DFT results

ZrO<sub>2</sub>:Dy (Pca2₁, 6.25% cation-site substitution, 1.56% of O sites vacant for charge balance) (stress-free, one Zr<sub>30</sub>Dy<sub>2</sub>O<sub>63</sub> SQS, homogeneous ferroelectric reversal, oxygen shifting across the cation planes via the Pbcm phase) was studied in r²SCAN+rVV10 (remark: this method missed its lab check; real films switch at far lower fields), where its intrinsic coercive field from max. dE/dP along the path, forward switching equals 15.2 MV/cm and its intrinsic coercive field from the maximum slope of the switching path, backward equals 13.9 MV/cm. Within DFT-LDA, Pca2₁ Hf<sub>0.5</sub>Zr<sub>0.5</sub>O<sub>2</sub> with 6.25% Ce on the cation sites ((111) film with ε<sub>xx</sub> = ε<sub>yy</sub> = +3% in the film plane, one Hf<sub>15</sub>Zr<sub>15</sub>Ce<sub>2</sub>O<sub>64</sub> SQS supercell, all polar units switched together via the tetragonal phase) (remark: the same calculation in r2SCAN+rVV10 missed its lab check; the tetragonal structure is no minimum here, so the path may pass by others; real films switch at far lower fields) is found to have an intrinsic coercive field from max. dE/dP along the path, forward switching of 7.2 MV/cm and an intrinsic coercive field from the maximum slope of the switching path, backward of 5.6 MV/cm. Pca21-phase ZrO<sub>2</sub> doped with 3.12% Y and 3.12% Ga (cation-site basis) and containing 1.56% compensating O vacancies (O-site basis) (stress-free boundary conditions, one quasirandom Zr<sub>30</sub>YGaO<sub>63</sub> simulation cell, whole-cell polarization switching that swaps polar and spacer layers) was studied in DFT (PBEsol) (remark: the same calculation in r2SCAN+rVV10 missed its lab check; real films switch at far lower fields), where its intrinsic coercive field from max. dE/dP along the path, forward switching equals 6.5 MV/cm and its intrinsic coercive field from the maximum slope of the switching path, backward equals 5.8 MV/cm. Pca2₁ Hf<sub>0.25</sub>Zr<sub>0.75</sub>O<sub>2</sub> with 3.12% Ce on the cation sites (stress-free, one Zr<sub>24</sub>Hf<sub>7</sub>CeO<sub>64</sub> SQS, homogeneous ferroelectric reversal, oxygen shifting across the cation planes via the Pbcm phase) was studied in r²SCAN+rVV10 (remark: this method missed its lab check; real films switch at far lower fields), where its intrinsic coercive field from max. dE/dP along the path, forward switching equals 14.2 MV/cm and its intrinsic coercive field from the maximum slope of the switching path, backward equals 14.1 MV/cm. ZnO (wurtzite), Cd content 4.17% of cation sites (cell relaxed to zero stress, single Zn<sub>46</sub>Cd<sub>2</sub>O<sub>48</sub> SQS, all units switched together via the layered hexagonal phase) was studied in r²SCAN+rVV10 (remark: this method missed its lab check; real films switch at far lower fields), where its intrinsic coercive field from max. dE/dP along the path, forward switching equals 17.8 MV/cm and its intrinsic coercive field from the maximum slope of the switching path, backward equals 17.8 MV/cm. polar orthorhombic (Pca21) Hf0.5Zr0.5O2 with Al on 6.25% of the cation sites and compensating vacancies on 1.56% of the O sites ((001) film at 0% biaxial strain, one quasi-random Hf15Zr15Al2O63 cell, uniform polarization reversal with oxygen crossing the cation planes, through Pbcm) was studied in DFT-LDA (remark: the same calculation in r2SCAN+rVV10 missed its lab check; real films switch at far lower fields), where its intrinsic coercive field from max. dE/dP along the path, forward switching equals 18.9 MV/cm and its intrinsic coercive field from the maximum slope of the switching path, backward equals 15.5 MV/cm. Within DFT (PBEsol), Pca2₁ Hf<sub>0.5</sub>Zr<sub>0.5</sub>O<sub>2</sub> with 6.25% Ti on the cation sites (film orientation (111), biaxial strain 0%, one Hf<sub>15</sub>Zr<sub>15</sub>Ti<sub>2</sub>O<sub>64</sub> SQS, switching path: uniform, via Pbcm, oxygen through the cation planes) (remark: the same calculation in r2SCAN+rVV10 missed its lab check; real films switch at far lower fields) is found to have an intrinsic coercive field from max. dE/dP along the path, forward switching of 15.1 MV/cm and an intrinsic coercive field from the maximum slope of the switching path, backward of 15.6 MV/cm. Within DFT-LDA, Pca21-phase HfO<sub>2</sub> in which Ce fills adjacent cation planes normal to a in turn, on 12.5% of the cation sites (stress-free Hf<sub>28</sub>Ce<sub>4</sub>O<sub>64</sub> supercell, uniform polarization switching through the Pbcm phase, oxygen passing through the cation planes) (remark: the same calculation in r2SCAN+rVV10 missed its lab check; real films switch at far lower fields) is found to have an intrinsic coercive field from max. dE/dP along the path, forward switching of 16.3 MV/cm and an intrinsic coercive field from the maximum slope of the switching path, backward of 16.3 MV/cm. Pca2₁ ZrO<sub>2</sub> (stress-free, uniform polarization reversal with the polar and spacer layers swapping roles) was studied in r²SCAN+rVV10 (remark: this method missed its lab check; another path to the same state is lower; real films switch at far lower fields), where its intrinsic coercive field from max. dE/dP along the path, forward switching equals 16.9 MV/cm and its intrinsic coercive field from the maximum slope of the switching path, backward equals 17.0 MV/cm. Within DFT-LDA, Pca21-phase Hf<sub>0.5</sub>Zr<sub>0.5</sub>O<sub>2</sub> doped with 6.25% La and 6.25% Al (cation-site basis) and containing 3.12% compensating O vacancies (O-site basis) (stress-free boundary conditions, one quasirandom Hf<sub>14</sub>Zr<sub>14</sub>La<sub>2</sub>Al<sub>2</sub>O<sub>62</sub> simulation cell, whole-cell polarization switching that swaps polar and spacer layers) (remark: the same calculation in r2SCAN+rVV10 missed its lab check; the polar phase is strongly distorted; includes an atom's hop to another site; real films switch at far lower fields) is found to have an intrinsic coercive field from max. dE/dP along the path, forward switching of 6.0 MV/cm and an intrinsic coercive field from the maximum slope of the switching path, backward of 4.6 MV/cm. polar orthorhombic (Pca21) Hf0.5Zr0.5O2 with Sc on 12.5% of the cation sites and Ta on 12.5% of the cation sites (stress-free, one quasi-random Hf12Zr12Sc4Ta4O64 cell, uniform polarization reversal with oxygen crossing the cation planes, through Pbcm) was studied in DFT (r2SCAN) (remark: the same calculation in r2SCAN+rVV10 missed its lab check; real films switch at far lower fields), where its intrinsic coercive field from max. dE/dP along the path, forward switching equals 17.8 MV/cm and its intrinsic coercive field from the maximum slope of the switching path, backward equals 17.0 MV/cm. ferroelectric orthorhombic (Pca2_1) HfO<sub>2</sub> with 3.12% uncompensated oxygen vacancies (per O site) (Hf<sub>32</sub>O<sub>62</sub> cell relaxed to zero stress, spatially uniform P reversal passing through the tetragonal configuration) was studied in DFT-LDA (remark: the same calculation in r2SCAN+rVV10 missed its lab check; real films switch at far lower fields), where its intrinsic coercive field from max. dE/dP along the path, forward switching equals 19.0 MV/cm and its intrinsic coercive field from the maximum slope of the switching path, backward equals 19.0 MV/cm. polar Pca2₁ HfO<sub>2</sub> with cation-site fractions of 6.25% Sc and 6.25% Nb (stress-free boundary conditions, one quasirandom Hf<sub>28</sub>Sc<sub>2</sub>Nb<sub>2</sub>O<sub>64</sub> simulation cell, whole-cell polarization switching that swaps polar and spacer layers) was studied in DFT-LDA (remark: the same calculation in r2SCAN+rVV10 missed its lab check; another path to the same state is lower; real films switch at far lower fields), where its intrinsic coercive field from max. dE/dP along the path, forward switching equals 20.6 MV/cm and its intrinsic coercive field from the maximum slope of the switching path, backward equals 20.4 MV/cm. Within DFT (PBEsol), Al<sub>0.67</sub>Sc<sub>0.33</sub>N (wurtzite), Lu content 4.17% of cation sites (cell relaxed to zero stress, single Al<sub>30</sub>Sc<sub>16</sub>Lu<sub>2</sub>N<sub>48</sub> SQS, all units switched together via the layered hexagonal phase) (remark: the same calculation in r2SCAN+rVV10 missed its lab check; real films switch at far lower fields) is found to have an intrinsic coercive field from max. dE/dP along the path, forward switching of 8.1 MV/cm and an intrinsic coercive field from the maximum slope of the switching path, backward of 8.5 MV/cm. Hf<sub>0.5</sub>Zr<sub>0.5</sub>O<sub>2</sub>:Ca (Pca2₁, 3.12% cation-site substitution, 1.56% of O sites vacant for charge balance) (Zr<sub>16</sub>Hf<sub>15</sub>CaO<sub>63</sub> SQS (one configuration), (001) film strained biaxially by +1%, collective polarization reversal with role reversal of polar and spacer layers) was studied in DFT (PBEsol) (remark: the same calculation in r2SCAN+rVV10 missed its lab check; real films switch at far lower fields), where its intrinsic coercive field from max. dE/dP along the path, forward switching equals 24.9 MV/cm and its intrinsic coercive field from the maximum slope of the switching path, backward equals 22.3 MV/cm. Pca2₁ Hf<sub>0.5</sub>Zr<sub>0.5</sub>O<sub>2</sub> with 6.25% Si on the cation sites (Hf<sub>15</sub>Zr<sub>15</sub>Si<sub>2</sub>O<sub>64</sub> SQS (one configuration), (001) film strained biaxially by -3%, collective polarization reversal with role reversal of polar and spacer layers) was studied in DFT (r2SCAN) (remark: the same calculation in r2SCAN+rVV10 missed its lab check; real films switch at far lower fields), where its intrinsic coercive field from max. dE/dP along the path, forward switching equals 17.1 MV/cm and its intrinsic coercive field from the maximum slope of the switching path, backward equals 14.8 MV/cm. ZrO<sub>2</sub>:Co (Pca2₁, 3.12% cation-site substitution, 1.56% of O sites vacant for charge balance) (stress-free, one Zr<sub>31</sub>CoO<sub>63</sub> SQS, homogeneous ferroelectric reversal, oxygen shifting across the cation planes via the Pbcm phase) was studied in DFT (PBEsol) (remark: the same calculation in r2SCAN+rVV10 missed its lab check; real films switch at far lower fields), where its intrinsic coercive field from max. dE/dP along the path, forward switching equals 13.8 MV/cm and its intrinsic coercive field from the maximum slope of the switching path, backward equals 13.8 MV/cm. Within DFT (PBEsol), polar orthorhombic (Pca21) HfO2 with Gd on 3.12% of the cation sites and F on 1.56% of the anion sites (stress-free, one quasi-random Hf31GdO63F cell, uniform polarization reversal with oxygen crossing the cation planes, through Pbcm) (remark: the same calculation in r2SCAN+rVV10 missed its lab check; real films switch at far lower fields) is found to have an intrinsic coercive field from max. dE/dP along the path, forward switching of 17.6 MV/cm and an intrinsic coercive field from the maximum slope of the switching path, backward of 17.6 MV/cm. Within DFT (PBEsol), GaN (wurtzite), Gd content 8.33% of cation sites ((0001) layer under equibiaxial strain of +2%, one Ga<sub>44</sub>Gd<sub>4</sub>N<sub>48</sub> special quasi-random cell, domain-wall-free polarity inversion through the h-BN-like layered structure) (remark: the same calculation in r2SCAN+rVV10 missed its lab check; real films switch at far lower fields) is found to have an intrinsic coercive field from max. dE/dP along the path, forward switching of 32.9 MV/cm and an intrinsic coercive field from the maximum slope of the switching path, backward of 32.9 MV/cm. Within DFT (PBEsol), wurtzite AlN with B on 4.17% of the cation sites ((0001) film at -1% biaxial strain, one quasi-random Al46B2N48 cell, uniform polarization reversal through the layered hexagonal structure) (remark: the same calculation in r2SCAN+rVV10 missed its lab check; real films switch at far lower fields) is found to have an intrinsic coercive field from max. dE/dP along the path, forward switching of 39.2 MV/cm and an intrinsic coercive field from the maximum slope of the switching path, backward of 39.2 MV/cm. Within DFT (PBEsol), GaN (wurtzite), Sc content 33.3% of cation sites ((0001) layer under equibiaxial strain of -1%, one Ga<sub>32</sub>Sc<sub>16</sub>N<sub>48</sub> special quasi-random cell, domain-wall-free polarity inversion through the h-BN-like layered structure) (remark: the same calculation in r2SCAN+rVV10 missed its lab check; real films switch at far lower fields) is found to have an intrinsic coercive field from max. dE/dP along the path, forward switching of 27.4 MV/cm and an intrinsic coercive field from the maximum slope of the switching path, backward of 27.4 MV/cm. ZrO<sub>2</sub>:Ba (Pca2₁, 3.12% cation-site substitution, 1.56% of O sites vacant for charge balance) (film orientation (001), biaxial strain 0%, one Zr<sub>31</sub>BaO<sub>63</sub> SQS, switching path: uniform, via Pbcm, oxygen through the cation planes) was studied in DFT (PBEsol) (remark: the same calculation in r2SCAN+rVV10 missed its lab check; real films switch at far lower fields), where its intrinsic coercive field from max. dE/dP along the path, forward switching equals 16.0 MV/cm and its intrinsic coercive field from the maximum slope of the switching path, backward equals 15.1 MV/cm. Within r²SCAN+rVV10, polar orthorhombic HfO<sub>2</sub> containing Ce on 6.25% of the cation sites in a planar arrangement, adjacent cation planes normal to the b axis being filled in turn (Hf<sub>30</sub>Ce<sub>2</sub>O<sub>64</sub> cell relaxed to zero stress, spatially uniform P reversal passing through the tetragonal configuration) (remark: this method missed its lab check; real films switch at far lower fields) is found to have an intrinsic coercive field from max. dE/dP along the path, forward switching of 17.8 MV/cm and an intrinsic coercive field from the maximum slope of the switching path, backward of 17.8 MV/cm. polar orthorhombic (Pca21) ZrO<sub>2</sub> with Ta on 12.5% of the cation sites and N on 6.25% of the anion sites (no applied stress, one quasirandom Zr<sub>28</sub>Ta<sub>4</sub>O<sub>60</sub>N<sub>4</sub> supercell, single-domain homogeneous reversal by way of the T phase (P4_2/nmc)) was studied in DFT-LDA (remark: the same calculation in r2SCAN+rVV10 missed its lab check; real films switch at far lower fields), where its intrinsic coercive field from max. dE/dP along the path, forward switching equals 10.5 MV/cm and its intrinsic coercive field from the maximum slope of the switching path, backward equals 12.5 MV/cm. Pca21-phase ZrO<sub>2</sub> in which Ge fills adjacent cation planes normal to a in turn, on 12.5% of the cation sites (stress-free Zr<sub>28</sub>Ge<sub>4</sub>O<sub>64</sub> supercell, uniform polarization switching through the Pbcm phase, oxygen passing through the cation planes) was studied in r²SCAN+rVV10 (remark: this method missed its lab check; real films switch at far lower fields), where its intrinsic coercive field from max. dE/dP along the path, forward switching equals 15.3 MV/cm and its intrinsic coercive field from the maximum slope of the switching path, backward equals 15.5 MV/cm. Within DFT (PBEsol), Pca21-phase ZrO<sub>2</sub> doped with 3.12% Al and 3.12% Y (cation-site basis) and containing 1.56% compensating O vacancies (O-site basis) (no applied stress, one quasirandom Zr<sub>30</sub>AlYO<sub>63</sub> supercell, single-domain homogeneous reversal by way of the T phase (P4_2/nmc)) (remark: the same calculation in r2SCAN+rVV10 missed its lab check; real films switch at far lower fields) is found to have an intrinsic coercive field from max. dE/dP along the path, forward switching of 7.7 MV/cm and an intrinsic coercive field from the maximum slope of the switching path, backward of 6.5 MV/cm. Pca21-phase HfO<sub>2</sub> doped with 3.12% Gd and 3.12% Sc (cation-site basis) and containing 1.56% compensating O vacancies (O-site basis) (stress-free, one Hf<sub>30</sub>GdScO<sub>63</sub> SQS, homogeneous ferroelectric reversal, oxygen shifting across the cation planes via the Pbcm phase) was studied in DFT-LDA (remark: the same calculation in r2SCAN+rVV10 missed its lab check; real films switch at far lower fields), where its intrinsic coercive field from max. dE/dP along the path, forward switching equals 19.3 MV/cm and its intrinsic coercive field from the maximum slope of the switching path, backward equals 19.0 MV/cm. GaN (wurtzite), Lu content 16.7% of cation sites ((0001) layer under equibiaxial strain of 0%, one Ga<sub>40</sub>Lu<sub>8</sub>N<sub>48</sub> special quasi-random cell, domain-wall-free polarity inversion through the h-BN-like layered structure) was studied in DFT-LDA (remark: the same calculation in r2SCAN+rVV10 missed its lab check; real films switch at far lower fields), where its intrinsic coercive field from max. dE/dP along the path, forward switching equals 36.8 MV/cm and its intrinsic coercive field from the maximum slope of the switching path, backward equals 37.1 MV/cm. ZrO<sub>2</sub>:Gd (Pca2₁, 6.25% cation-site substitution, 1.56% of O sites vacant for charge balance) (film orientation (111), biaxial strain +2%, one Zr<sub>30</sub>Gd<sub>2</sub>O<sub>63</sub> SQS, switching path: uniform, via Pbcm, oxygen through the cation planes) was studied in DFT (r2SCAN) (remark: the same calculation in r2SCAN+rVV10 missed its lab check; real films switch at far lower fields), where its intrinsic coercive field from max. dE/dP along the path, forward switching equals 15.9 MV/cm and its intrinsic coercive field from the maximum slope of the switching path, backward equals 15.6 MV/cm. Pca21-phase Hf<sub>0.5</sub>Zr<sub>0.5</sub>O<sub>2</sub> with tin on 6.25% of its cation sites and charge-uncompensated vacancies on 3.12% of its O sites (no applied stress, one quasirandom Hf<sub>15</sub>Zr<sub>15</sub>Sn<sub>2</sub>O<sub>62</sub> supercell, single-domain homogeneous reversal by way of the T phase (P4_2/nmc)) was studied in DFT (PBEsol) (remark: the same calculation in r2SCAN+rVV10 missed its lab check; the tetragonal structure is distorted; real films switch at far lower fields), where its intrinsic coercive field from max. dE/dP along the path, forward switching equals 11.7 MV/cm and its intrinsic coercive field from the maximum slope of the switching path, backward equals 5.6 MV/cm. Within DFT (r2SCAN), polar orthorhombic (Pca21) ZrO<sub>2</sub> with Al on 3.12% of the cation sites and F on 1.56% of the anion sites (stress-free boundary conditions, one quasirandom Zr<sub>31</sub>AlO<sub>63</sub>F simulation cell, whole-cell polarization switching that swaps polar and spacer layers) (remark: the same calculation in r2SCAN+rVV10 missed its lab check; another path to the same state is lower; real films switch at far lower fields) is found to have an intrinsic coercive field from max. dE/dP along the path, forward switching of 12.3 MV/cm and an intrinsic coercive field from the maximum slope of the switching path, backward of 10.0 MV/cm. GaN (wurtzite), Sc content 8.33% of cation sites ((0001) layer under equibiaxial strain of +1%, one Ga<sub>44</sub>Sc<sub>4</sub>N<sub>48</sub> special quasi-random cell, domain-wall-free polarity inversion through the h-BN-like layered structure) was studied in DFT (r2SCAN) (remark: the same calculation in r2SCAN+rVV10 missed its lab check; real films switch at far lower fields), where its intrinsic coercive field from max. dE/dP along the path, forward switching equals 37.2 MV/cm and its intrinsic coercive field from the maximum slope of the switching path, backward equals 37.3 MV/cm.